Calculated properties

formula  symmetry  case  method  remark  result  observed
Sr₂CdO₂Br₂  C2/m, monoclinic  -  r²SCAN+D3(BJ)  -  mean electron effective mass 0.39 electron masses  -
B3 AlAs  -  +1.5% biaxial strain parallel to (001)  HSE06 hybrid DFT  -  calculated smallest direct gap 2.652 eV  unstrained AlAs (F-43m): smallest direct gap 3.02 eV (300 K)
GaAl₂BN₄  Pm, monoclinic  -  r²SCAN+SOC  -  formation energy -1.09 eV per atom  -
SrRuO4F  C2/m  on the lattice of CaRuO4F  DFT (PBEsol)  -  lowest optical phonon at the zone centre (negative if imaginary) -54.31 cm⁻¹  -
BaCa₄Te₅  C2/m, monoclinic  -1.5% biaxial strain parallel to (001)  HSE06 hybrid DFT  -  calculated smallest direct gap 2.704 eV  -
Cu₃AsS₄  P-43m, cubic  +1% [110] uniaxial strain  HISS  doubtful  calculated band gap 0.94 eV  unstrained Cu3AsS4 (phase not stated): band gap 1.24 eV (298 K)
GaO  Imm2  -  HSE06 hybrid DFT  -  calculated smallest direct gap 2.834 eV  -
ZrCrN  P4/nmm, tetragonal  -  MACE-MPA-0 (machine-learned potential)  -  shear modulus (Hill average) 113.5 GPa; Young's modulus (Hill average) 292.9 GPa; elastic constant C11 427.1 GPa; elastic constant C12 193.2 GPa; elastic constant C13 120.5 GPa; elastic constant C33 384.4 GPa  -